Calculated properties

With PBEsol, we obtain for rock-salt ZrB [Fm-3m] a bulk elastic modulus of 170 GPa.
Calculations on pyrite FeS2 (under an applied pressure of 20 GPa) with PBE (remark: doubtful) yield a harmonic average of the effective mass of holes over crystal directions of 1.608 m0.
With r²SCAN, we obtain for rock-salt NbC [Fm-3m] (-1.2% uniaxial strain along [110]) a density of electronic states g(E) within roughly 0.2 eV on either side of the Fermi level of 0.351 states/eV per atom, a mean Fermi velocity ⟨vF⟩ of 8.415 10⁵ m/s, a direction-averaged Drude plasma frequency of 7.726 eV, an orientation-averaged ρλ product of 7.072 10⁻¹⁶ Ω m², a total energy per atom referenced to zero strain of 2.557 meV atom⁻¹ and a uniaxial stress (+ tensile, − compressive) of -6.095 GPa.
Calculations on CsCl-type VRu with PBEsol yield an isotropic shear modulus μ (Hill approximation) of 88.62 GPa, an isotropic Young's modulus in the Voigt–Reuss–Hill (VRH) scheme of 240.2 GPa, a single-crystal elastic constant C11 of 361.7 GPa, a single-crystal elastic constant C12 of 233.3 GPa, a single-crystal elastic constant C44 of 110.0 GPa and a Voigt-Reuss-Hill Poisson ratio ν_VRH of 0.355.